film of a-Ba0.6Si0.4O1.4 on 4H-SiC by dielectric-dependent PBE0 (remark: a learned potential made the glass) => theoretical insulator gap 6.28 eV
film of a-SiO2 on 4H-SiC by dielectric-dependent PBE0 (remark: a learned potential made the glass) => theoretical insulator gap 9.83 eV
film of a-SrO on 4H-SiC by dielectric-dependent PBE0 (remark: a learned potential made the glass) => theoretical insulator gap 4.12 eV
film of a-BTaO4 on GaN by dielectric-dependent PBE0 (remark: a learned potential made the glass) => theoretical insulator gap 6.52 eV